Crystal & Symmetry & Functional & Result \\
\hline
RuP$_2$O$_6$ & C2/c & r²SCAN & atomic volume 12.0 A^3/atom \\
(211) C15 lanthanum dialuminide surface & - & r²SCAN & work function Φ 3.30 eV \\